Computed values

Within TASK, a single silicon vacancy near the boundary between SiO2 and (001) Si0.75Ge0.25 epitaxially strained to Si (in the Si0.75Ge0.25, 8.9 Å away from interface 2, site bonded to 1 germanium and 3 silicon atoms) (remark: one site in one model; shallow levels aren't counted; a nearby site is lower; a lower state of another sort isn't counted) is found to have a stable charge with the Fermi level at the VBM of Si0.75Ge0.25 of 0.00 e and a stable charge with the Fermi level at the CBM of Si0.75Ge0.25 of -2 e. Within r2SCAN meta-GGA, Ce-substituted Pca2₁ ZrO2, 6.25% of cation sites (film orientation (111), biaxial strain 0%, alloy model: one Zr30Ce2O64 SQS, domain state: single, tensor axes: 1 = long axis, 3 = P direction from the fluorite reference) (remark: not checked against measurements) is found to have an elastic constant C44 of 83 GPa, an elastic constant C55 of 78 GPa and an elastic constant C66 of 113 GPa. Within optB88-vdW//rev-vdW-DF2, Al(CH2CHCH2)(C2H5)2(a) → Al(C2H5)2(a) + CH2CHCH2(a), IrAl(110), Al/Ir termination (remark: the same calculation in rev-vdW-DF2 missed its lab check) is found to have an activation barrier from the adsorbed reactant of 0.44 eV and an energy of the transition state relative to the gas-phase reactant of -2.33 eV. wurtzite ZnO with Ca on 8.33% of the cation sites ((0001) film at -2% biaxial strain, one quasi-random Zn44Ca4O48 cell) was studied in r2SCAN meta-GGA (remark: the same calculation in r2SCAN+rVV10 missed its lab check), where its optical permittivity perpendicular to c equals 4.13 and its optical permittivity along c equals 4.28. Within ωB97X-D3(BJ), gaseous BMeCl⁺ (singlet, cation of: chloro(methyl)boron) is found to have a zero-point energy of 1.099 eV, a lowest harmonic wavenumber of 294 cm-1 and a highest harmonic wavenumber of 3117 cm-1. Within ωB97X-D3(BJ), gaseous HfH2⁻ (doublet, anion of: hafnium dihydride) is found to have a Hf-H distance (center to ligand) of 1.946 Å and a H-Hf-H angle of 138 degrees. Within RPBE on r²SCAN geometries, the Rh_Al defect in AlNi (space group Pm-3m) (remark: not checked against measurements) is found to have a solution energy (against bulk Rh and bulk Al) of 1.12 eV. Within optB86b-vdW, monolayer H-MoTe2 on a polar monolayer of CuInP2S6 (√3×√3 on 1×1 cells, rotated by 30°, the polar layer strained to fit, the polar layer's dipole towards H-MoTe2, which lies on its side with the Cu) (remark: not checked against measurements) is found to have a calculated band gap of 0.96 eV. PH3 on GaN(0001), top Ga atoms three-quarters NH2-terminated and one-quarter NH3-terminated (molecular adsorption, coverage 0.95 nm⁻²) was studied in ωB97M-V//r²SCAN+rVV10 (remark: not checked against measurements; the slab has an unscreened polarization field), where its adsorption energy (negative if bound) equals -0.24 eV. Within DD-PBE0, Au substituting for Si at the Σ5 (001) twist grain boundary in diamond-cubic Si (charge 0, one solute atom per 1.48 nm²) (remark: not checked against measurements) is found to have a segregation energy from a substitutional site in bulk Si (negative if bound) (most stable site) of -1.01 eV. P hopping between interstitial positions in wurtzite AlN (path: the lowest for long-range travel, charge -1) was studied in HSE06 hybrid DFT (remark: not checked against measurements), where its migration barrier equals 1.46 eV, its migration volume (positive if pressure raises the barrier) equals 0.5 Å³, its slope of the migration barrier with tensile biaxial strain in the (001) plane equals -73 meV/%, its slope of the migration barrier with tensile strain under uniaxial stress along [100] (minimum over orientations) equals -78 meV/% and its slope of the migration barrier with tensile strain under uniaxial stress along [100] (maximum over orientations) equals 79 meV/%. Within r²SCAN+SOC + Boltzmann transport with a constant mean free path, BaPdGe3 (space group I4mm) (r2SCAN structure) (remark: the same calculation in r2SCAN missed its lab check; the mean Hall coefficient's sign depends on the scattering that is assumed) is found to have an ordinary weak-field Hall coefficient at 295 K (negative if electron-like) (field along a) of -1.37 ×10⁻¹⁰ m³/C, an ordinary weak-field Hall coefficient at 295 K (negative if electron-like) (field along c) of 1.32 ×10⁻¹⁰ m³/C and an ordinary weak-field Hall coefficient at 295 K (negative if electron-like) (averaged over directions) of -0.471 ×10⁻¹⁰ m³/C. Within CCSD(T)//ωB97X-D3(BJ), the gas-phase ion-pair formation e⁻ + BMeI → BI⁻ + CH3⁺ + e⁻ (remark: not checked against measurements) is found to have a thermochemical threshold energy at 0 K of 12.09 eV. Within r2SCAN meta-GGA, Ta (space group Im-3m) (under a constant hydrostatic tension of 2 GPa, in shear on (112) along [-1-11], other stresses relaxed, stress and strain counted from the hydrostatic state) (remark: not checked against measurements; in r2SCAN an instability sets in before the peak) is found to have an ideal shear strength (first peak of the true stress) of 5.97 GPa and an engineering shear strain at the peak stress of 19 %. the gas-phase dissociation MoMeF3 → MoMeF2 + F was studied in CCSD(T)//ωB97X-D3(BJ) (remark: not checked against measurements), where its bond dissociation energy at 0 K equals 5.06 eV. the reaction C2H4* → 2 CH2* on Mo/Si-terminated tetragonal MoSi2(110) was studied in r²SCAN+rVV10//rev-vdW-DF2 (remark: not checked against measurements), where its reaction energy (each species adsorbed separately) equals 0.01 eV.